Simulation summary

When LuNaSSe in I41md is calculated with vdW-DF-cx (remark: doubtful: it includes the strain energy of another functional's geometry), the formation energy is -1.8 eV per atom.

We ran rev-vdW-DF2 on a nanosheet of BiSbSeTe2 in R3m (1L) (remark: doubtful) and found that its electron affinity is 4.6 eV.

When a (10-10)-oriented surface of wurtzite boron nitride (8.8 Å slab) is calculated with optB88-vdW (remark: doubtful: it includes the strain energy of another functional's geometry), the surface energy is 2.6 J/m².

When Y4P2SeS2 in P-42m is calculated with PET-MAD-S 1.6 (machine-learned potential), the volume is 30 Å³ per atom.

When a nanosheet of 1T-hafnium disulfide (3 layers thick) is calculated with PBE+D3(BJ), the mean distance to the nearest neighbour is 2.537 Å, the height between the outermost atoms is 14.46 Å and the mean spacing of the layers is 5.772 Å.

When a neutral Ge-on-Si antisite (site 3 of 4) in SnGeSi4N8 in Pm (28-atom cell, from the pure elements) is calculated with DFT (PBEsol), the formation energy is 2.2 eV.

We ran DFT (PBE) on a neutral vacancy on the aluminum sublattice in BaLaAlO4 in I4mm (35-atom supercell) and found that its computed widest gap near the Fermi level is 2.851 eV and its computed gap between filled and empty levels is 0.000 eV.

We ran SevenNet-l3i5 (machine-learned potential) on La2ScAlO6 in R-3 (remark: doubtful: the cell is unstable against strain in DFT) and found that its shear modulus (Hill average) is 74.67 GPa, its Young's modulus (Hill average) is 194.9 GPa, its elastic constant C11 is 286.6 GPa, its elastic constant C12 is 133.8 GPa, its elastic constant C13 is 96.18 GPa and its elastic constant C33 is 277.6 GPa.

When a (0001)-oriented surface of corundum-type vanadium sesquioxide (7.2 Å slab) is calculated with AM05, the work function is 2.8 eV. Experiment gives V2O3 (R-3c) a work function of 4.9 eV (photoemission spectroscopy).

When magnesium replacing indium in CaIn2Si2 in P4mm (8.33% Mg doping) is calculated with DFT (PBEsol) (remark: doubtful), the density of states within about 0.4 eV of the Fermi level is 0.222 states/eV per atom.

When a (11-20)-oriented surface of TaInS2 in P-6m2 (8.3 Å slab) is calculated with DFT (PBEsol) (remark: doubtful), the density of states within about 0.2 eV of the Fermi level is 0.558 states/eV per atom.

We ran DFT (r2SCAN) on K2CaC2O6 in R-3m and found that its lattice constant a is 5.396 Å and its lattice constant c is 17.97 Å. As measured, K2CaC2O6 (R-3m) has a = 5.38, c = 18.12 Å (bütschliite).

We ran r2SCAN+rVV10 on LaBiO2I2 in P4mm and found that its formation energy is -2.2 eV per atom.

When neutral antisite indium on the aluminum sublattice (site 1 of 2) in In2GaAl2N5 in R3m (30-atom supercell) is calculated with DFT (PBEsol), the mean outward shift of the defect site's first shell of neighbours is 0.205 Å and the largest shift of a host atom is 0.220 Å.

When 2H-tungsten ditelluride in P63/mmc is calculated with r2SCAN+rVV10, the volume is 26 Å³ per atom.

We ran optB88-vdW on a sheet of MoPBr in P63mc (2 layers) (remark: doubtful) and found that its work function is 5.9 eV.

We ran DFT (PBEsol) on aluminum replacing germanium in a sheet of GeSe (germanium selenide) (12.5% Al doping) and found that its height between the outermost atoms is 2.892 Å, its mean distance from the doped site to its 3 nearest neighbours is 2.551 Å and its change in area per atom is -2.458 %.

We ran DFT (PBE) on fluorine replacing oxygen in a sheet of CaH2O2 (12.5% F doping) and found that its height between the outermost atoms is 6.017 Å, its mean distance from the doped site to its nearest neighbour is 2.324 Å and its change in area per atom is -0.434 %.

When a (110)-oriented surface of NbAs2 (niobium diarsenide) in C2/m (9.3 Å slab) is calculated with PET-MAD-S 1.6 (machine-learned potential), the surface energy is 1.4 J/m².

We ran hybrid DFT (HSE06) on CsRbSr2Cl6 in Amm2 (remark: doubtful: it includes the strain energy of another functional's geometry) and found that its energy of mixing from CsSrCl3 and RbSrCl3 in the Cmcm structure is 0.892 meV/atom.

We ran MACE-MPA-0 (machine-learned potential) on Fe7Co5Pt2 in Cmmm and found that its formation energy is 0.0 eV per atom.

When arsenic replacing sulfur (site 7 of 7) in Sn4S7Se in Pm (1 in every 14 substituted) is calculated with r2SCAN+rVV10, the largest spin moment on one atom is 0.254 μB.

We ran WC on V6FeNi in Pm-3 and found that its density of states within about 0.4 eV of the Fermi level is 1.024 states/eV per atom.

When a (010)-oriented surface of TaNbAsP in Pc (4.8 Å slab) is calculated with MACE-MPA-0 (machine-learned potential), the surface energy is 1.5 J/m².

When NiPt in C2/m is calculated with DFT (PBE), the volume is 13 Å³ per atom.

We ran DFT (r2SCAN) on antimony replacing tin in a sheet of TiSnSe4 (25% Sb doping) and found that its work function is 5.8 eV.

When Cd substituting for Al in MgAlB4 in Immm (1 in 4) is calculated with DFT (r2SCAN), the lattice constant a is 3.065 Å, the lattice constant b is 5.291 Å, the lattice constant c is 6.843 Å, the mean distance from the doped site to its 12 nearest neighbours is 2.531 Å and the change in volume per atom is 4.478 %.

When WTi3C4 in R-3m is calculated with DFT (PBEsol), the lattice constant a is 3.039 Å and the lattice constant c is 29.90 Å.

We ran hybrid DFT (HSE06) on tellurium replacing bromine in a sheet of NiBr2 (nickel bromide) (1 in every 24 substituted) and found that its computed widest gap near the Fermi level is 1.396 eV, its computed gap between filled and empty levels is 0.830 eV, its net spin moment of the cell is 23 μB and its largest spin moment on one atom is 1.596 μB.

We ran PBE+D3(BJ) on Ga2TeS in P-6m2 and found that its volume is 26 Å³ per atom.

When bromine replacing sulfur in Cd3SeS2 in Imm2 (1 in every 10 substituted) is calculated with DFT (r2SCAN) (remark: doubtful), the substitution energy is 1.0 eV.

We ran PBEsol+U on vanadium replacing germanium (site 1 of 3) in SnGe3Si2N8 in Pm (1 in every 6 substituted) and found that its net spin moment of the cell is 1.001 μB and its largest spin moment on one atom is 1.016 μB.